DFT results

- Ga3CrY3Ge2 (P-62m): r2SCAN (remark: metallic, and in good metals electrons carry most of the heat) bulk over shear modulus 1.41, longitudinal sound speed 5.09 km/s, transverse sound speed 3.08 km/s, mean sound speed 3.40 km/s, Debye temperature 373 K, minimum lattice thermal conductivity 0.85 W/(m K)
- RhNb5Ti2 (Pbam): r2SCAN colour CIELAB (L*) 82, colour CIELAB (a*) 1, colour CIELAB (b*) 5, colour CIELAB (C*) 5
- K2S3O6 (Pnma): r2SCAN r2SCAN gap without the coupling 4.04 eV
- ordered Ta0.6875Nb0.3125 (Pm): r2SCAN states at the Fermi level per eV per atom of its element (Ta 5d) 1.10, states at the Fermi level per eV per atom of its element (Nb 4d) 1.06
- Al7Fe5Zr (Imm2): r2SCAN elastic constant (C11) 284 GPa, elastic constant (C12) 64.1 GPa, elastic constant (C13) 34.3 GPa, elastic constant (C22) 300 GPa, elastic constant (C23) 33.0 GPa, elastic constant (C33) 309 GPa
- Cr3GeN (P-42_1m): r2SCAN interband ε2 (0.5 eV) 72, interband ε2 (0.75 eV) 40, interband ε2 (1 eV) 29, interband ε2 (1.25 eV) 21, interband ε2 (1.5 eV) 22, interband ε2 (2 eV) 17
- AlTaZr (Imma): r2SCAN colour CIELAB (L*) 79, colour CIELAB (a*) 0.00, colour CIELAB (b*) 2, colour CIELAB (C*) 2
- Hg2NiTeO6 (R-3): r2SCAN+U mean spins with what they induce (Ni) 2 μB
- CuRb3Ge4 (Pmmn): HSE06 calculated band gap 1.41 eV
- Ru2SrAs2 (I4/mmm): r2SCAN field gradient Vzz (Sr) -5.00 ×10²¹ V/m², field gradient's asymmetry (Sr) 0.00, quadrupole coupling size (Sr) 36.9 MHz, highest NQR line (Sr) 6.15 MHz, field gradient Vzz (Ru) 3.92 ×10²¹ V/m², field gradient's asymmetry (Ru) 0.00
- AuCuMg2 (Fm-3m): r2SCAN absorption of a small sphere in water (400 to 700 nm) 10 μm²/μm³, absorption of a small sphere in water (700 to 1350 nm) 2.8 μm²/μm³
- Y2FeAlC (P4/mmm): r2SCAN plasma frequency 3.17 eV, rms Fermi velocity 3.93 ×10⁵ m/s, resistivity times mean free path 21.2 ×10⁻¹⁶ Ω m², lowest plasma frequency 2.29 eV, highest plasma frequency 3.53 eV, resistivity times mean free path along best axis 17.2 ×10⁻¹⁶ Ω m²